DFT results

We ran DFT-r2SCAN on Ga1 N2 Sc1 (Pmn2_1, orthorhombic) and found that its density is 5.16 g/cm3, its E_compound − E_competing phases is 60 meV/atom and its cohesive energy Ec is 5.47 eV atom⁻¹.
When C1 Os1 Ta1 (P3, trigonal) is calculated with DFT-PBEsol, the density is 17.30 g/cm3, the E_compound − E_competing phases is 145 meV/atom and the DOS at EF is 0.43 per eV per atom.
When scandium fluoride (P-31c, trigonal) is calculated with DFT-r2SCAN, the density is 3.03 g/cm3, the E_compound − E_competing phases is 13 meV/atom and the cohesive energy Ec is 5.91 eV atom⁻¹. When ScF3 (Pm-3m) is measured, the cohesive energy is 5.86 eV per atom (heats of formation). When ScF3 (rhombohedral) is measured, the density is 2.5 g/cm³.
When Ni5PtO8 (Immm) is calculated with r2SCAN+U, the density is 7.03 g/cm3 and the E_compound − E_competing phases is 23 meV/atom.
We ran DFT-r2SCAN on Si3 Zr1 (Cmcm, orthorhombic) and found that its density is 4.30 g/cm3, its E_compound − E_competing phases is 146 meV/atom, its cohesive energy Ec is 5.27 eV atom⁻¹ and its DOS at EF is 0.27 per eV per atom.
When Nb2 O5 Si1 (C2/m, monoclinic) is calculated with r2SCAN+rVV10, the density is 5.47 g/cm3, the E_compound − E_competing phases is 29 meV/atom and the cohesive energy Ec is 6.82 eV atom⁻¹.
We ran r2SCAN+rVV10 on NiCoTe3 (R-3m) and found that its density is 7.60 g/cm3, its E_compound − E_competing phases is 45 meV/atom, its cohesive energy Ec is 3.65 eV atom⁻¹ and its DOS at EF is 0.57 per eV per atom.
When Ba3 Ga1 N5 W1 (C2/m, monoclinic) (spin-restricted) is calculated with DFT-r2SCAN, the density is 6.59 g/cm3 and the cohesive energy Ec is 5.04 eV atom⁻¹.